| formula | system | functional | remark | initial-state chemical shift of the Ga 1s binding energy from its mean in the defect-free film [eV] | Ga 1s BE shift (initial state only, same atom, defective minus pristine) [eV] |
|---|---|---|---|---|---|
| Ga2O3 in the amorphous phase | Ga atom (with a share of the trapped electrons; neighbours O at 1.91, 1.93 and 1.95 Å; nearest metal Ga at 2.45 Å; 1.14 Å from the defect) at an O vacancy with one H 2.5 Å away (charge -1; as H on metal; the missing O was bonded to 3 Ga; the metals nearest to the vacant site are Ga at 1.1 Å, Ga at 1.6 Å, Ga at 2.5 Å, Ga at 3.1 Å and Ga at 3.4 Å) | r2SCAN meta-GGA | not checked against measurements; a learned potential made the glass; metals trap two of the electrons; without the cell's charged background, about 0.2 eV higher per unit of positive charge; with the core hole its sign may differ | 0.29 | 0.32 |
| gallium zinc oxide (amorphous, 2 Ga per 1 Zn) | Ga atom (bonded to 4 O; 3.74 Å from the defect) at interstitial H (charge +1; as a hydroxyl; nearest metals Zn at 2.4 Å, Zn at 2.5 Å, Ga at 2.6 Å, Zn at 2.7 Å and Ga at 3.0 Å) | r2SCAN meta-GGA | not checked against measurements; a learned potential made the glass; includes a lasting rearrangement of the glass; without the cell's charged background, about 0.2 eV higher per unit of positive charge; with the core hole its sign may differ | -0.10 | -0.04 |